Ge4C (C2/m), (110) surface, 10.8 Å film; BEEF-vdW; density of states N(E) averaged over approximately E_F ± 0.2 eV 0.179 states/eV per atom
tetragonal Hf3Pd5(110) surface (P4/mmm), 7.2 Å thin film; mBEEF (remark: doubtful); density of states N(E) averaged over approximately E_F ± 0.2 eV 0.534 states/eV per atom